[DFT-HSE06] IrSnSe (space group P21/c) (remark: doubtful: it includes the strain energy of another functional's geometry): formation energy = -0.53 eV/atom
[WC] tetragonal In1 Rh4 Sn6 (space group I-42m, No. 121), (1 0 0) slab, d_slab = 10.3 Å (remark: doubtful: it includes the strain energy of another functional's geometry): surface energy = 1.29 J/m2
[HISS] In6GaSb7 (space group C2/m), Hg substituting for In (site 1 of 3), 1 in 18: density of states within about 0.4 eV of the Fermi level = 0.481 states/eV per atom
[r2SCAN+D3(BJ)] monoclinic Pt1 S1 Se3 Zr1 (space group Cm, No. 8), 2D sheet, 2L: computed band gap = 0.54 eV